DFT results

We ran PBEsol on Li2RbSbBr6 (No. 148) (-1.6% biaxial strain parallel to (0001)) (remark: without LO-TO splitting) and found that its highest optical phonon frequency at Γ is 279 cm^-1.
We ran TM on ZnAuPdZr (No. 216) (remark: doubtful: it includes the strain energy of another functional's geometry) and found that its formation energy is -0.51 eV per atom.
When AgNbTa (No. 129) is calculated with PET-MAD-S 1.6 (machine-learned potential) (remark: without LO-TO splitting), the highest optical phonon frequency at Γ is 189 cm^-1.
When NbTaAs2O10 (No. 38) is calculated with HSE06 (remark: doubtful), the m_h* (harmonic average over directions) is 2.313 mₑ.
We ran r2SCAN on Al2BPAs2 (No. 156) (remark: without LO-TO splitting) and found that its highest optical phonon frequency at Γ is 658 cm^-1.
When InZn2 (I4/mmm) is calculated with AM05, the volume is 17.4 Å3/atom.
When Pt6SrB2 (No. 191) is calculated with HSE06, the theoretical VBM–CBM gap is 0.00 eV.
We ran MACE-MPA-0 (machine-learned potential) on VNb6 (No. 12) and found that its lowest optical phonon frequency at Γ (imaginary shown as negative) is 95.97 cm^-1.
We ran PBEsol on RbCsHOCl (No. 1) and found that its volume is 26.3 Å3/atom.
When GaHg2AgSe4 (No. 121) is calculated with TASK, the m_h* (harmonic average over directions) is 0.185 mₑ.
When GaAl2Zr6C3 (No. 12) (-1% biaxial strain parallel to (001)) is calculated with r2SCAN+SOC, the electronic density of states near the Fermi level (within about 0.4 eV) is 0.358 states/eV per atom, the E_strained − E_unstrained is 3.260 meV per atom and the mean biaxial stress (tension positive) is -3.073 GPa.
We ran r2SCAN+SOC on ZnRu3 (No. 139) and found that its volume is 13.5 Å3/atom.
We ran PBEsol on Mg3CaSr2 (No. 123) and found that its formation energy is -0.07 eV per atom.
We ran PBEsol on Ru2CuAl6 (P-3m1) (remark: without LO-TO splitting) and found that its highest optical phonon frequency at Γ is 321 cm^-1.
We ran HSE06 on NbHfN2 (No. 25) (remark: doubtful: it includes the strain energy of another functional's geometry) and found that its formation energy is -1.27 eV per atom.
When VZr2HfN4 (No. 187) is calculated with PET-MAD-S 1.6 (machine-learned potential), the G_Hill is 169.7 GPa, the E_VRH is 413.5 GPa, the C11 is 480.1 GPa, the C12 is 125.2 GPa, the C13 is 107.4 GPa and the C33 is 566.9 GPa.
We ran LDA on GaFe3 (No. 71) (uniaxial [010] strain of -1%) and found that its net magnetization is 1.21 Bohr magnetons per atom.
We ran GFN1-xTB (tight binding) on Ag2CdI4 (silver tetraiodocadmate) (No. 121) (-1.2% biaxial strain parallel to (100)) and found that its lowest optical phonon frequency at Γ (imaginary shown as negative) is 36.56 cm^-1.
We ran r2SCAN on AlIr2ZrY (No. 119) (uniaxial [001] strain of +1.2%) and found that its average transverse strain is -0.483 %.
We ran PET-MAD-S 1.6 (machine-learned potential) on CaInGaTe2S2 (P1) and found that its volume is 29.8 Å3/atom.
When TaHf3N4 (No. 123) (in the Hf3ZrN4 lattice) is calculated with optB88-vdW, the theoretical VBM–CBM gap is 0.00 eV.
We ran PBEsol on AlHBr (No. 12) (in the InHBr lattice) (remark: without LO-TO splitting) and found that its highest optical phonon frequency at Γ is 4148 cm^-1.
When Ni2IrSr2 (No. 71) is calculated with AM05, the volume is 20.3 Å3/atom.
We ran r2SCAN on Si5Ge3 (No. 8) and found that its ρ_calc is 3.541 g cm⁻³, its nearest-neighbor distance averaged over all atoms is 2.377 angstrom, its length of lattice vector a is 14.51 angstrom, its cell length b is 3.886 angstrom, its length of lattice vector c is 6.729 angstrom and its conventional unit cell angle β is 117.6 °.